3C-gallium monophosphide, Zn<sub>Ga</sub>-Te<sub>P</sub>, charge 0, atom: Te with 3 Ga at 2.61 Å and 1 Zn at 2.65 Å, part of the defect
functional: r²SCAN
Bader charge of Te (ground state): -0.49 e